Simulation summary

| crystal | symmetry | case | method | remark | magnetic moment per atom [μ_B/atom] |
|---|---|---|---|---|---|
| CoFe₃NiPt | #156 | - | GGA-PBE | - | 1.7 |
| NiO | Fm-3m | +1.6% biaxial strain in the (110) plane, other dimensions held | GGA-PBEsol | not the ground state | 0.8 |
| NaLiVO2 | Cm | +0.75% uniaxial strain along [010] | GGA-PBE | - | 0.0 |
| AlBi₂O₆Ru | #225 | P = 2 GPa | GGA-PBEsol | doubtful | 0.1 |
| Al₇CoCu₄Ir₄ | #35 | (100) biaxial strain, ε = -1.5% | DFT-LDA | - | 0.1 |
| WCrN2 | P3m1 | - | r²SCAN | - | 0.5 |
| AgF₁₁TiV₂ | #12 | - | r²SCAN | - | 0.0 |
| IMn₂P | #8 | - | GGA-PBEsol | - | 0.0 |
| A-type samaria | - | - | GGA-PBEsol | - | 2.0 |
| cesium titanium trichloride | #194 | - | r²SCAN | doubtful | 0.4 |
| La2Mn2O7 | Fd-3m | - | GGA-PBEsol | - | 0.5 |
| Cr₃Fe₃Ge₂ | #38 | - | GGA-PBEsol | - | 0.8 |